With DFT-r2SCAN, we obtain for inverse spinel magnesium indium sulfide in No. 74 (remark: in the model cell's axes, which needn't be the real crystal's) an elastic modulus C11 of 130 GPa, an elastic modulus C12 of 37.6 GPa, an elastic modulus C13 of 60.2 GPa, an elastic modulus C33 of 88.0 GPa, an elastic modulus C44 of 42.4 GPa and an elastic modulus C66 of 16.4 GPa.